Simulation summary

r2SCAN+rVV10 with HSE06 band edges run on Ag2 Cd1 S4 Sn1 (Pc), H interstitial defect, at the chemical potential limit most favorable to the defect finished: E_f(q = +1, EF = E_VBM) = 0.25 eV, E_f(q = -1, EF = E_VBM) = 2.84 eV
r2SCAN with HSE06 band edges run on Cu2 Mg1 S2 Se2 Si1 (Fmm2), Cu-site vacancy, at the chemical potential limit most favorable to the defect finished: E_f(q = 0, EF = E_VBM) = 1.14 eV, E_f(q = -1, EF = E_VBM) = 1.28 eV